polar o-HfO2 co-doped on the cation sublattice with La (3.12%) and Ta (3.12%), stress-free, one quasi-random Hf30LaTaO64 cell, lowest unconstrained path found for polarization reversal in 32 formula units; HSE06 on r2SCAN+rVV10 geometries; calculated band gap Eg (at the transition state): 5.33 eV
(Ca, Hf)-codoped w-AlN with Ca on 16.7% and Hf on 16.7% of cation sites, (0001) film at +2% biaxial strain, one quasi-random Al32Ca8Hf8N48 cell; HSE06 on r2SCAN+rVV10 geometries (remark: this method missed its lab check); calculated band gap Eg (counting any defect levels): 2.87 eV
6-layer stack of BN in Ab Bc Ca Ab Bc Ca stacking, sites lettered from the bottom, anions in capitals; HSE06 on r2SCAN+rVV10 geometries (remark: not checked against measurements); calculated band gap Eg: 5.17 eV
Nd-substituted GaN in the zinc blende structure, with a Nd cation site fraction of 16.7%, stress-free, one quasi-random Ga40Nd8N48 cell; HSE06 on r2SCAN+rVV10 geometries (remark: this method missed its lab check; 4f levels left out); calculated band gap Eg (counting any defect levels): 2.80 eV
180° domain wall parallel to (21-30) in ZnO (wurtzite, P6_3mc), an IDB* with a kink every 2½ cells, whose step moves those kinks, at +2% biaxial strain across the polar axis; r2SCAN+rVV10 (remark: not checked against measurements; small changes of the gap are unreliable); calculated band gap Eg (of a single domain, on the supercell's k-mesh): 1.23 eV; calculated band gap Eg (with the walls, on the supercell's k-mesh): 1.22 eV; ΔE_VBM relative to a single domain: 0.02 eV; conduction band offset relative to a single domain: 0.02 eV
the 180° domain wall on (31-40) in wurtzite GaP, an IDB* with a kink every 3½ cells, whose step moves those kinks; HSE06 on r2SCAN+rVV10 geometries (remark: not checked against measurements; small changes of the gap are unreliable); calculated band gap Eg (of a single domain, on the supercell's k-mesh): 2.13 eV; calculated band gap Eg (with the walls, on the supercell's k-mesh): 2.15 eV; ΔE_VBM relative to a single domain: -0.03 eV; conduction band offset relative to a single domain: -0.01 eV
tetragonal (P42/nmc) ZrO2 doped with 9.38 at.% Si (cation basis), stress-free, one quasi-random Zr29Si3O64 cell; HSE06 (remark: not checked against measurements; the tetragonal cell is distorted, and is tetragonal only on average); calculated band gap Eg (counting any defect levels): 5.75 eV
monoclinic (P21/c) Hf0.5Zr0.5O2 with Al on 3.12% of the cation sites, Y on 3.12% of the cation sites and compensating vacancies on 1.56% of the O sites, stress-free, one quasi-random Hf15Zr15AlYO63 cell; LDA (remark: not checked against measurements); calculated band gap Eg (counting any defect levels): 3.75 eV